DFT results

Formula & Space group & System & Functional & Result \\
\hline
Mg₂ZnO₃ & P-6m2, No. 187 & - & mBJ & direction-averaged hole mass mh (harmonic mean) 2.696 m_e \\
sodium bismuth sulfide & R-3m, No. 166 & +0.8% biaxial strain in the (0001) plane & PBEsol & electron band mass 0.24 m_e \\